| crystal | symmetry | case | method | remark | result |
|---|---|---|---|---|---|
| the aqueous cleavage of the Si-O bond of Si(OH)2F-OSiH3 (a cluster model of SiO2) by HF2⁻ | - | 2 further explicit waters, etchant at 1 mol/L, associative path | LC-ωPBE-D3(BJ)/SMD//B3LYP-D4 | this method missed its lab check; in ωB97M-V/SMD it lies below a neighboring minimum, so is no barrier from that side; the vibrations don't confirm a saddle | Gibbs energy of the second transition state relative to the separated reactants (H transfer, 25 °C) 27.4 kJ/mol |
| diamond cubic Si | - | chromium at an interstitial site paired with gallium on a lattice site (Cr_i–Ga_Si), charge +1, spin 2, about Cs symmetry, nucleus: Si with 4 Si at 2.33 to 2.36 Å, 4.88 Å from the atom with the most spin | HSE06 | the isotropic part lacks core polarization | isotropic ²⁹Si hyperfine coupling a -6.42 MHz; axial ²⁹Si hyperfine coupling b (A∥ = a + 2b) -0.69 MHz |
| TaO(OH)2–OTaO(OH)2 + H3O⁺(aq) (Ta–O acid hydrolysis, Ta2O5 cluster model) | - | 6 further explicit waters, etchant at 1 mol/L, hydrolysis | ωB97M-V/SMD//B3LYP-D4 | this method missed its lab check; the metal has fewer neighbors than in many solids, so may react far more easily than its film; the metal may hold too few waters; ωB97M-V's barriers on metals are below measured ones; forms with a further bridge, which can be much lower, were left out | gas-phase electronic part of the Gibbs energy barrier at 25 °C 122.4 kJ/mol; continuum solvation part of the Gibbs energy barrier at 25 °C -52.7 kJ/mol; zero-point part of the Gibbs energy barrier at 25 °C -0.4 kJ/mol; thermal enthalpy part of the Gibbs energy barrier at 25 °C -0.3 kJ/mol; entropic (-TΔS) part of the Gibbs energy barrier at 25 °C -2.8 kJ/mol |
| α-quartz SiO2(0001) with 9.7 F per nm² | - | etch step (*O)SiF3 + H(g) → *O• + SiHF3(g) (H• breaking the last Si-O back bond, from the Si side; once the site has reacted with 1 HF), 1.44 nm² cell | transition-state theory on HSE06-D3(BJ)//r2SCAN+rVV10 with a ωB97M-V cluster correction | r2SCAN+rVV10 missed its lab check on barriers; a lower path may exist; its electronic state is in doubt; semilocal DFT tends to lower or remove radicals' barriers | log10 of the rate of crossing the barrier in s⁻¹ (from the gas at 1 Torr, per free site, 25 °C) -40.5; log10 of the rate of crossing the barrier in s⁻¹ (from the gas at 1 Torr, per free site, 250 °C) -20.9; log10 of the rate of crossing the barrier in s⁻¹ (from the gas at 1 Torr, per free site, 600 °C) -10.5 |
| an O vacancy with added H near the interface of monoclinic HfO2(001) on amorphous SiO2 | - | 0.5 Å into the monoclinic HfO2 from interface 2 | HISS | one site in one model; includes a wider rearrangement of the stack; not checked against measurements | passivation reaction energy (negative if exothermic) exchanging atoms with H2 molecules (Fermi level at mid-gap of monoclinic HfO2) -0.71 eV |
| a-InZnO (In:Zn = 1:1) | - | In atom (bonded to 5 O at 2.07 to 2.42 Å), defect-free, quenched sample 7 | HSE06 on r2SCAN geometries | such values missed their lab check, which had only other elements; a learned potential made the glass | quadrupole coupling C_Q of ¹¹⁵In -192 MHz |
| monoclinic ZrO2 | - | silicon on the zirconium site paired with lanthanum on the zirconium site (SiZr–LaZr), charge 0, spin 1/2, about C1 symmetry, nucleus: Si with 4 O at 1.63 to 1.69 Å, part of the defect, 3.07 Å from the atom with the most spin | DD-PBE0 on HSE06 geometries | a lower, rearranged state exists | net spin on the atom (in its Voronoi cell) -0.002 electrons |
| cubic SiC | No. 216 | W substituting for Si at the Si core of a 90° Shockley partial, Burgers vector 1/6⟨112⟩, line along ⟨110⟩, glide plane (111), core structure: glide set, with the double-period reconstruction, one defect per 12.3 Å of line | r²SCAN | not checked against measurements | transition level above the bulk valence band (+1/0, at the core) 1.22 eV; transition level above the bulk valence band (+2/+1, in the bulk) 0.81 eV; transition level above the bulk valence band (+1/0, in the bulk) 1.39 eV |
| reactant complex of the gas-phase protolysis Al(CH3CH(CH3)O)(CH3)2 + CH3SH → Al(CH3S)(CH3)2 + CH3CH(CH3)OH | - | singlet | PBE0-D3(BJ)//ωB97X-D3(BJ) | not checked against measurements | enthalpy at 298 K relative to the separated reactants -61.4 kJ/mol |
| cubic Mo | No. 229 | Cu_Mo + N_i defect complex, 108-site supercell | PBEsol on rescaled r2SCAN geometries | not checked against measurements; the interaction reaches far, so further shells and periodic images may matter; only an order of magnitude, with no vibrational entropy | log10 of the equilibrium pairing constant (the pairs' concentration over the product of the lone atoms', all per host atom, in dilute solution at 100 °C) 10.9; log10 of the equilibrium pairing constant (the pairs' concentration over the product of the lone atoms', all per host atom, in dilute solution at 400 °C) 6.2 |
| amorphous InGaZnO4 with 6.9 OH per nm² | - | N atom (in C12H33HfN4; bonded to 2 C and Hf; one of 2 alike) of reacted Hf(NEtMe)4 (turned into C12H33HfN4 (with H from the slab, on Ga and O)), coverage 0.43 per nm² | r2SCAN ΔSCF on r2SCAN+rVV10 geometries | its lab check passed, but had no case like this; one small patch, and a learned potential made the glass; the surface is metastable, as it has a lower form; other products may be lower | core-level N 1s binding energy (from the vacuum level of the adsorbate-free surface, calibrated to one measured line) 402.05 eV |
| gaseous TiC8Cl3H17N2 in the saturated vapor over solid Ti2(iPr-amd)2Cl6 | - | molecular crystal, space group P21/c, 2 formula units per primitive cell | r2SCAN+rVV10//rev-vdW-DF2 | the same calculation in rev-vdW-DF2 missed its lab check on differences between like compounds; melting and decomposition are ignored | mole fraction (at the temperature where the vapor pressure is 1 Torr) 1 |
| amorphous In-Ga-Zn oxide (In:Ga:Zn = 2:1:3) | - | O atom (of a hydroxyl; neighbours Zn at 2.10 Å (which has 4 O), In at 2.24 Å (6 O), In at 2.30 Å (6 O); H at 0.984 Å; 0.98 Å from the defect) at interstitial H (charge +1; as a hydroxyl; nearest metals Zn at 2.4 Å, Zn at 2.4 Å, In at 2.5 Å, In at 2.6 Å and In at 2.7 Å) | r²SCAN | such values missed their lab check; a learned potential made the glass | quadrupole coupling C_Q of ¹⁷O -5.46 MHz; field-gradient asymmetry η 0.56 |
| reaction AlH3(N(CH3)3)* → AlH3* + N(CH3)3* on Al-terminated Al3Ti(110) precovered with 3.6 N(CH3)2 per nm² | - | 1.4 nm² cell | RPBE//rev-vdW-DF2 | getting through the layer probably has a higher barrier; no saddle, as the path falls straight to the products | energy of the proposed path's top relative to the gas-phase reactant 0.72 eV |
| amorphous In-Ga oxide (In:Ga = 3:1) | - | O atom (bonded to 3 In and 1 Ga; 2.95 Å from the defect) at interstitial H (charge +1; as a hydroxyl; nearest metals Ga at 2.2 Å, In at 2.6 Å, In at 2.6 Å, In at 2.7 Å and In at 2.7 Å) | r²SCAN | not checked against measurements; a learned potential made the glass; without the cell's charged background, about 0.2 eV higher per unit of positive charge; with the core hole its sign may differ | initial-state O 1s binding-energy shift (relative to its element's mean in the defect-free film) 0.16 eV; initial-state O 1s binding-energy shift (relative to the same atom without the defect) 0.20 eV |
| amorphous 3:1:2 indium-gallium-zinc oxide | - | O atom (bonded to 2 In, 1 Ga and 1 Zn; 3.30 Å from the defect) at an O vacancy with one H 3.3 Å away (charge -1; as H on metal; the missing O was bonded to 3 In and 1 Zn; the metals nearest to the vacant site are In at 1.7 Å, In at 2.1 Å, In at 2.5 Å, In at 2.7 Å and Zn at 3.7 Å) | HSE06 on r2SCAN geometries | such values missed their lab check; a learned potential made the glass; it may ionize in a larger cell; metals trap two of the electrons, and in HSE06 such forms are almost never as stable as charge +1 | quadrupole coupling C_Q of ¹⁷O 3.25 MHz |
| amorphous Hf0.5Zr0.5O2 on amorphous SiO2 | - | Zr atom (bonded to 6 O at 2.03 to 2.44 Å; 2.1 Å from the defect's centre; 4.8 Å into the amorphous Hf0.5Zr0.5O2 from the other interface) at an O vacancy (charge 0; 5.6 Å into the amorphous Hf0.5Zr0.5O2 from the interface) in a stack | r2SCAN ΔSCF on HSE06 geometries | atoms' shifts narrowly missed their lab check; one small model of the interface; includes a wider rearrangement of the stack | core-level Zr 3d binding-energy shift (relative to the mean line inside the amorphous Hf0.5Zr0.5O2 without the defect) -1.61 eV |
| a-GaZnO (Ga:Zn = 2:1) | - | O atom (bonded to 2 Ga and 1 Zn; 2.94 Å from the defect) at an O vacancy (charge 0; the missing O was bonded to 2 Ga and 1 Zn; nearest metals Ga at 1.4 Å, Ga at 1.5 Å, Zn at 2.1 Å, Zn at 3.1 Å and Ga at 3.1 Å) | r²SCAN | not checked against measurements; a learned potential made the glass; with the core hole its sign may differ | initial-state O 1s binding-energy shift (relative to its element's mean in the defect-free film) -0.30 eV; initial-state O 1s binding-energy shift (relative to the same atom without the defect) 0.05 eV |
| trigonal Si3N4 | No. 159 | α-Si3N4-type structure, in shear on (0001) along [-12-10], other stresses relaxed | r²SCAN | the indices depend on the axes' setting, which may be turned 180° about c from the usual one | strain normal to the plane (at 1.4% shear strain) 0.0 %; strain normal to the plane (at 3.5% shear strain) 0.0 %; strain normal to the plane (at 7% shear strain) -0.1 %; strain normal to the plane (at 10.5% shear strain) -0.3 %; strain normal to the plane (at 14% shear strain) -0.6 %; strain normal to the plane (at 17.5% shear strain) -0.9 % |
| (111) surface of germanium with every outermost atom terminated by a single hydrogen atom | - | etch step (*Ge)GeHF2 + HF(g) → *GeH + GeHF3(g) (HF breaking the last Ge-Ge back bond), 1.25 nm² cell | HSE06-D3(BJ)//r2SCAN+rVV10 | its k-points omit Γ, so the gap may be too wide | calculated gap of the thin slab with its surface states (before the step) 1.82 eV; highest occupied level of the slab (before the step, relative to vacuum) -5.27 eV; lowest unoccupied level of the slab (before the step, relative to vacuum) -3.45 eV; calculated gap of the thin slab with its surface states (at the transition state) 1.83 eV; calculated gap of the thin slab with its surface states (after the step, with any gaseous product gone) 1.82 eV; highest occupied level of the slab (after the step, with any gaseous product gone, relative to vacuum) -4.87 eV |
| bilayer of GaSe-type GaInS2 (S-Ga-In-S from the bottom) on PtSe2 in AbC AbbA stacking | - | sites lettered from the bottom, anions in capitals, strained to a common lattice | rev-vdW-DF2 with spin-orbit coupling | not checked against measurements | valence band maximum relative to the vacuum above (at 0.25 of the way from Γ to K) -5.842 eV; share of the valence band maximum on layer 1 from the bottom 79 %; share of the valence band maximum on layer 2 from the bottom 21 %; conduction band minimum relative to the vacuum above (at 0.48 of the way from Γ to M) -4.749 eV; share of the conduction band minimum on layer 1 from the bottom 93 %; share of the conduction band minimum on layer 2 from the bottom 7 % |
| Ir(111) with fcc-site O at one-quarter-monolayer coverage in a (2×2) arrangement | - | band of the antisymmetric Ru-C stretch of CH bonded to two C and Ru (mixed with the symmetric Ir-C stretch of CH bonded to two C and Ir; skeletal bend at CH bonded to two C and Ru; 2 modes per cell) at the reacting site after the step RuCp2 → Ru(C5H5)* + C5H5*, 1.0 nm² cell | rev-vdW-DF2 | not checked against measurements; the product may have lower forms | infrared intensity (per cell, field normal to the surface) 1.1 km/mol |
| interstitial O near the interface of Al2O3 on Ga-terminated GaAs(001) | - | 6.2 Å into the amorphous Al2O3 from interface 1, the upper cation-terminated (001) face of GaAs against Al2O3, bonded to 1 Al + 1 O at charge 0, bonded to 3 Al at charge -2 | HISS | one site in one model; one charge is only metastable; the defect moves or rebonds away from this site; not converged with the cell's size; its depth differs with its charge; the same calculation in HSE06 missed its lab check | transition level above valence band of GaAs (0/-2) -0.20 eV |
| aqueous [Ce(C10H12N2O8)(H2O)2] + e⁻ = [Ce(C10H12N2O8)(H2O)2]⁻ | - | ligand, in any protonation state: ethylenediaminetetraacetate | r2SCAN-D4/SMD//B3LYP-D4 with no outer waters and a literature proton hydration energy | the same calculation in ωB97M-V/SMD missed its lab check; the method's mean absolute error on like measurements is 0.26 V; Ce's f orbital was held fixed, which can move it by several kJ/mol | standard reduction potential vs SHE -0.02 V |